Calculated properties

| formula | space group | case | functional | remark | result |
|---|---|---|---|---|---|
| bond-scission step acac(ad) → CH3C(O)CHC(CH2)O(ad) + H(ad) on the Ir(100) facet | - | acac: acetylacetonate | harmonic transition-state theory on r2SCAN+rVV10//rev-vdW-DF2 | the same calculation in rev-vdW-DF2 missed its lab check on barriers | log10 of the forward rate constant in s⁻¹ (200 °C) 9.3; log10 of the forward rate constant in s⁻¹ (300 °C) 9.8; log10 of the forward rate constant in s⁻¹ (400 °C) 10.2; log10 of the backward rate constant in s⁻¹ (300 °C, per site at unit coverages) 3.0 |
| β-ZrF4(100) with one added ZrF4 unit | - | added Zr atom (originally bonded to 6 F) carrying 3 NMe2 (the surface has 3 F fewer), cell area 1.54 nm² | r2SCAN+rVV10 | - | Bader charge of the Zr atom 2.57 e; total Bader charge of the ligands -1.41 e; outward displacement of the Zr atom 0.63 Å; length of the Zr atom's shortest bond to the surface 2.21 Å; number of the Zr atom's remaining bonds to the surface 3 |
| ordered GeSe0.25S0.75 | P-1, #2 | substitutional Ru on the Ge site (Ru_Ge), atomically ordered alloy, substitution at the 2i Wyckoff site, 3 neighbouring S atoms, average site–S distance 2.44 Å | G0W0@r2SCAN + r2SCAN+rVV10 relaxation energies | less sure for a partly filled d or f shell; a charge may not be stable; not converged with the cell's size; not checked against measurements | transition level above valence band (0/-1) 1.21 eV; transition level above valence band (-1/-2) 1.34 eV |
| polar orthorhombic Pca21 phase of HfO2 codoped with nitrogen on 3.12% and hydrogen on 3.12% of the anion sites | - | stress-free Hf32O60N2H2 supercell, uniform polarization switching with interchange of the polar and nonpolar layers | PBEsol | not checked against measurements | energy of the reversed state relative to the start, with the dopants left in place 38.0 meV per formula unit; spontaneous polarization (half the charge switched along c) 52.8 μC/cm² |
| molybdenite (MoS2) | P6_3/mmc, #194 | substitutional Be on the Mo site (Be_Mo) | HSE06 | - | transition level below conduction band (-1/-2) 0.40 eV |
| SiH3N(CH3)2(ad) → SiH2N(CH3)2(ad) + H(ad) on Ni/Si-terminated NiSi(111) precovered with N(CH3)2 at 3.5 × 10¹⁴ cm⁻² | - | A = 1.16 nm² | rev-vdW-DF2 | this method missed its lab check on clean surfaces' barriers; an adsorbed state may be short-lived; the barrier may be far too high, as the path may not begin at the reactant's lowest pose; getting through the layer probably has a higher barrier | activation barrier from the adsorbed reactant 0.46 eV |
| Si0.5Ge0.5(100) with Si–OH and Ge–H on every dimer, alternating sides along the dimer row | - | C atom (in C4F6; bonded to F and 2 C, and to Ge of the surface) of reacted hexafluorobutadiene (inserted into a surface Ge-Si bond), adsorbed at a surface density of 0.82 × 10¹⁴ per cm² | PBEsol ΔSCF on r2SCAN+rVV10 geometries | its lab check passed, but had no case like this; one random arrangement of the alloy; other products may be lower | core-level C 1s binding energy (from the vacuum level of the adsorbate-free surface, calibrated to one measured line) 291.60 eV |
| As on Ga's site with added H near the interface of Al2O3 on As-terminated In0.5Ga0.5As(001) | - | 2.3 Å into the In0.5Ga0.5As from interface 1, the upper As-terminated (001) face of In0.5Ga0.5As against Al2O3 | HISS | one site in one model; not checked against measurements | passivation reaction energy (negative if exothermic) exchanging atoms with H2 molecules (Fermi level at mid-gap of In0.5Ga0.5As) -0.31 eV |